When Al0.67Sc0.33N, layered hexagonal, buckling suppressed by constraint, cation-site dopants Zn (8.33%) and Hf (8.33%) (zero external stress, random alloy modelled by one Al24Sc16Hf4Zn4N48 SQS) is calculated with r2SCAN+rVV10, the average Bader charge of Al is 2.50 e, the average Bader charge of Sc is 1.88 e, the average Bader charge of Hf is 2.35 e, the average Bader charge of Zn is 1.11 e and the average Bader charge of N is -2.17 e. We ran r2SCAN on HSE06 geometries on vanadium on the silicon site in sinoite (disilicon dinitride oxide) (charge 0, spin 1/2, about C1 symmetry, nucleus: Si with 1 O at 1.62 Å and 3 N at 1.72 Å, 3.03 Å from the atom with the most spin, mean of 2 alike) and found that its spin density integrated over the atom's Voronoi cell is 0.009 electrons. We ran a mean-field microkinetic model on RPBE//rev-vdW-DF2 (worse than guessing on published processes) on two-step thermal ALD of TiSi2 (TiF4 → SiH3N(CH3)2) on the Si-terminated (021) face of C49-TiSi2 (axis convention a < c < b) (doses: 10 Pa for 2 s then 100 Pa for 10 s, with 5 s purges) (remark: this model missed its lab check; some by-products' volatility is assumed; no growth of TiSi2; that may be false, as this functional puts deposition too far uphill) and found that its net number of Si atoms deposited per unit area per cycle at 400 °C is 0.024 atoms/nm² and its net number of Ti atoms deposited per unit area per cycle at 400 °C is 0.00 atoms/nm². When beryllium diffusion by exchange with a vacancy in Pd2Si (dipalladium silicide) (P-62m) (replacing palladium, with a palladium-site vacancy as its partner) is calculated with PBEsol on r2SCAN geometries (remark: not checked against measurements), the solute–vacancy binding energy (positive = attractive) is 0.09 eV. When inward diffusion of O at the Si/Ti-terminated TiSi(210) surface (axes b < c < a, 1.0 O atoms/nm², from its most stable site up to 2.15 Å deep to that 2.15 to 4.3 Å deep) is calculated with RPBE on rescaled rev-vdW-DF2 geometries (remark: not checked against measurements; a host atom moved far off its site), the zero-point-exclusive overall barrier height is 1.09 eV. We ran r2SCAN+rVV10 on a single Ta adatom on Pt(111) with both in-plane lattice constants reduced by 1.5% (remark: the program warned about an electronic state) and found that its nearest Pt neighbor distance in the transition-state geometry of the most favorable hop is 2.33 angstrom, its height above the topmost atom of the clean surface at the saddle point of the lowest-barrier hop is 1.70 angstrom, its q_Bader at the saddle point of the easiest hop is 1.46 e and its absolute value of the Hirshfeld-projected spin moment on the adatom, easiest-hop TS is 0.00 Bohr magnetons. We ran r²SCAN on the tetragonal (P42/nmc) phase of Hf0.75Zr0.25O2 doped with Ca on 3.12% of cation sites, with 1.56% of the O sites vacant for charge compensation (zero external stress, random alloy modelled by one Hf23Zr8CaO63 SQS) (remark: the same calculation in r2SCAN+rVV10 missed its lab check) and found that its ΔE vs. Pca2_1 is 48.2 meV per formula unit. When a pair made of beryllium on the silicon site and boron on the silicon site in 4H-carborundum (P63mc) (4H polytype, charge 0, spin 1/2, on the hexagonal site of Si and the hexagonal site of Si, about C1 symmetry, nucleus: B with 4 C at 1.60 to 1.91 Å, part of the defect, 3.54 Å from the atom with the most spin) is calculated with HSE06 (remark: the cell is far too small for this state; in a test radical the isotropic part was over 25% off the all-electron value), the smallest-magnitude principal value of the ¹¹B hyperfine tensor is -2.11 MHz, the intermediate-magnitude principal value of the ¹¹B hyperfine tensor is -3.51 MHz, the largest-magnitude principal value of A(¹¹B) is -3.67 MHz and the core-polarization contribution to the ¹¹B isotropic hyperfine coupling constant is -0.48 MHz. We ran r2SCAN+rVV10 on a surface Ti atom (bonded to 5 N, and to Si of the adsorbate; 0.1 Å below the adsorbate-free surface's top heavy atom) beside reacted SiBr4 (split into Br3Si (on Ti) and Br (on Ti)) on clean TiN(100) (θ = 0.86 nm⁻²) (remark: other products may be lower) and found that its distance from Ti to its nearest bonded N neighbour is 2.09 angstrom, its longest Ti–N bond length is 2.15 angstrom and its distance from surface Ti to the bonded Si atom of the adsorbate is 2.68 angstrom. When the band of the umbrella of CH3 bonded to C (one mode per cell) at the reacting site after the step O-H* + ZnEt2 → O-ZnEt* + C2H6 on amorphous InGaZnO4 with a surface OH density of 6.9 nm⁻² (cell area 1.2 nm²) is calculated with PBEsol (remark: not checked against measurements; one small patch, and a learned potential made the glass; the product may have lower forms), the absolute IR intensity A per cell (E-field perpendicular to the surface) is 2.0 km/mol. When gaseous HfCl3(StBu) (name: (tert-butanethiolato)trichlorohafnium) is calculated with G0W0@ωB97X-D3(BJ)//ωB97X-D3(BJ) (remark: not checked against measurements), the ionization energy of occupied level 7, counted from the highest, degenerate levels grouped is 12.6 eV, the ionization energy of occupied level 8, counted from the highest, degenerate levels grouped is 12.7 eV, the ionization energy of occupied level 9, counted from the highest, degenerate levels grouped is 13.1 eV, the ionization energy of occupied level 10, counted from the highest, degenerate levels grouped is 13.7 eV, the ionization energy of occupied level 11, counted from the highest, degenerate levels grouped is 13.7 eV and the ionization energy of occupied level 12, counted from the highest, degenerate levels grouped is 14.5 eV. We ran r2SCAN+rVV10 on a shorted capacitor of polar (Pca21) HfO2 (111) between Ru(0001) electrodes (6 cation planes thick, hcp Ru strained to fit the film, abrupt single-domain model, polarization counted from cubic fluorite, with 1/2 O added and 1/2 H added for each outermost cation at its top interface, polarized away from the top interface, at the interface that the polarization points toward) (remark: not checked against measurements) and found that its distance along the interface normal from the film's last cations to the 1st electrode layer is 2.82 angstrom, its interface-plane rumpling on the electrode side is 0.16 angstrom, its Bader charge summed over the near half of the electrode, per interface area is -0.67 e/nm², its mean Bader charge q_Bader of the film's outermost O is -1.27 e and its maximum height of the film's O atoms above its outermost cation plane is 0.80 angstrom. When an O atom (in C4H10O3P; bonded to H and P; donating an H bond to O) of reacted BuPO3H2 (split into C4H10O3P (on Mo) and H (on O)) on Mo(110), with half a layer of O in threefold hollows (2×1) (coverage 0.55 per nm²) is calculated with r2SCAN ΔSCF on r2SCAN+rVV10 geometries (remark: its lab check passed, but had no case like this; other products may be lower), the O 1s core-level binding energy relative to EF (calibrated against one experimental peak) is 533.39 eV. We ran DD-PBE0 on HSE06 geometries on Al on C's site next to a vacancy of C in C (Fd-3m) (charge -2, spin 1/2, about C2h symmetry, nucleus: C with 4 C at 1.53 to 1.55 Å, 2.44 Å from the atom with the most spin, mean of 4 alike) and found that its ¹³C isotropic hyperfine parameter a_iso is 8.84 MHz, its axial component b of the carbon-13 hyperfine tensor (A∥ = a + 2b) is 1.87 MHz and its spin density integrated over the atom's Voronoi cell is 0.013 electrons. We ran HSE06 on Si-site Ga near the a-SiO2/a-InGaZnO4 interface (1.8 Å deep in the a-SiO2 layer measured from interface 2, bonded to 4 O) (remark: one site in one model; a metastable level; involves a charge at which the stack's own anions bond to each other; not converged with the cell's size; this method missed its lab check; includes rebonding) and found that its 1D configuration coordinate offset ΔQ, charge states +1/0 is 9.8 amu^½ Å. When an O atom (bonded to 2 Ga and 1 Zn; 2.64 Å from the defect) at an O vacancy holding one H (charge -1; as H on metal; the missing O was bonded to 1 Ga and 3 Zn; nearest metals Zn at 1.7 Å, Ga at 1.8 Å, Zn at 2.1 Å, Zn at 2.1 Å and Ga at 3.4 Å) in amorphous oxide with a metal composition of In:Ga:Zn = 1:3:6 is calculated with r²SCAN (remark: not checked against measurements; a learned potential made the glass; it may ionize in a larger cell; metals trap two of the electrons, and in HSE06 such forms are almost never as stable as charge +1; without the cell's charged background, about 0.2 eV higher per unit of positive charge; with the core hole its sign may differ), the initial-state oxygen 1s core-electron binding energy minus its mean value in the film without defects is -0.12 eV and the initial-state chemical shift of the O 1s XPS binding energy from the same atom's defect-free value is -0.12 eV. We ran PBEsol on vacancy-mediated gallium diffusion on the beryllium sublattice in wurtzite beryllium monoxide (path: the lowest for long-range travel within one plane, charge -1) (remark: a rival form or path lies close; not checked against measurements) and found that its activation volume for migration (positive when the barrier increases with pressure) is 2.4 Å3, its slope of migration energy vs. tensile biaxial strain in the (001) plane is 25 meV/%, its lower limit over orientations of the slope of hopping barrier versus tensile strain, uniaxial loading along [100] is 3 meV/% and its highest change in migration barrier per unit tensile strain over all orientations, uniaxial stress along [100] is 18 meV/%. We ran PBEsol ΔSCF on HSE06 geometries on a Ga atom (bonded to 4 As at 2.44 to 2.49 Å; 2.5 Å from the defect's centre; 6.3 Å into the Al0.25Ga0.75As from the interface) at interstitial H (charge -1; 4.8 Å into the Al0.25Ga0.75As from the interface) in a stack of commensurately strained Al0.25Ga0.75As on (001) GaAs (remark: atoms' shifts narrowly missed their lab check; one small model of the interface; the alloy is an ordered stand-in) and found that its Ga 2p chemical shift relative to the same atom in the absence of the defect is -0.31 eV, its initial-state component of the Ga 2p CLS vs. the same atom in the defect-free cell is -0.34 eV and its final-state term of ΔEB(Ga 2p) relative to the same atom in the defect-free model is 0.03 eV. We ran r2SCAN on HSE06 geometries on lanthanum on the hafnium site in monoclinic hafnium(IV) oxide (P21/c) (charge +2, spin 3/2, about C1 symmetry, nucleus: Hf with 7 O at 2.05 to 2.18 Å, 7.86 Å from the atom with the most spin) (remark: a lower, rearranged state exists; the isotropic part lacks core polarization) and found that its A_iso(¹⁷⁷Hf) is -7.95 MHz and its ¹⁷⁷Hf anisotropic hyperfine parameter b (A∥ = a + 2b) is 0.20 MHz. We ran r2SCAN+rVV10//rev-vdW-DF2 on SiBrCl on a ScSi(010) surface terminated by both Sc and Si atoms (indexed with c < a < b) (remark: the same calculation in rev-vdW-DF2 missed its lab check; some starts fell apart, so it may be short-lived) and found that its formation energy with HCl(g), SiH4(g), HBr(g) and H2(g) as reference species is -3.46 eV. We ran TASK on interstitial O atom in the vicinity of the a-HfO2/a-InGaZnO4 interface (d = 0.7 Å into a-InGaZnO4 (interface 1), coordination 1 In + 1 O for charge +1 and 1 Ga + 1 In + 1 Zn for charge -2) (remark: one site in one model; a metastable level in HSE06; the glass itself may hold the carrier; the defect moves or rebonds away from this site; its depth differs with its charge; the same calculation in HSE06 missed its lab check) and found that its (0/-1) charge transition level above the VBM of amorphous InGaZnO4 is 2.02 eV. We ran PBEsol on r2SCAN geometries on molybdenum on the titanium site in Ti3SiC2 (titanium carbosilicide) (P63/mmc) (most favorable crystallographically distinct site) (remark: not checked against measurements) and found that its Mo impurity formation energy, referenced to bulk Mo and bulk Ti is 1.01 eV. When B on Ga's site next to Sc on Ga's site in wurtzite GaN (P63mc) (charge 0, Cs symmetry, local vibrational mode: the 3rd highest of 6, mostly of atoms other than the defect's B, in a phonon gap) is calculated with r²SCAN (remark: its lab check passed, but had no case like this), the ν_harm is 463 cm^-1, the harmonic vibrational frequency with the defect's ¹¹B replaced by ¹⁰B is 465 cm^-1 and the harmonic vibrational frequency with one ¹⁴N atom 1.75 Å from the defect's B replaced by ¹⁵N is 457 cm^-1. When CHCHCHCHCCH(a) → CHCHCH(a) + CHCCH(a), HfN(100), Hf/N termination is calculated with r2SCAN+rVV10//rev-vdW-DF2 (remark: not checked against measurements), the ΔEr (each adsorbed species calculated separately) is 0.23 eV.